Simulation summary

| compound | system | functional | remark | result |
|---|---|---|---|---|
| Al self-diffusion along a Σ5 (210)[001] symmetric tilt GB in face-centered cubic Al | - | r2SCAN | this method missed its lab check; may depend on the cell's width | minimum activation energy over directions, referenced to bulk diffusion -0.81 eV |
| Pd grain-boundary diffusion in fcc Au along the Σ5 (310)[001] symmetric tilt boundary | - | PBEsol | the same calculation in r2SCAN missed its lab check; may depend on the cell's width | minimum activation energy over directions, referenced to bulk diffusion -0.59 eV; lowest grain-boundary diffusion activation energy relative to bulk, including the segregation energy -0.57 eV |
| Ir self-diffusion along the coherent interface of Ir(111) with Ru(0001) | matched at 1:1 surface cells, rotated by 0°, Ru strained by 0.5% and 0.5% | RPBE | the same calculation in r2SCAN missed its lab check; an idealized interface; metastable, as the host can rebuild around the defect | minimum activation energy over directions, referenced to bulk diffusion -0.05 eV |
| Rh self-diffusion along the coincidence interface of Rh(111) with Si-terminated 3C-SiC(111) | matched at 4:3 surface cells, rotated by 30°, SiC strained by 0.7% and 0.7% | RPBE | the same calculation in r2SCAN missed its lab check; an idealized interface; metastable, as the host can rebuild around the defect; may depend on the cell's width | minimum activation energy over directions, referenced to bulk diffusion -0.59 eV |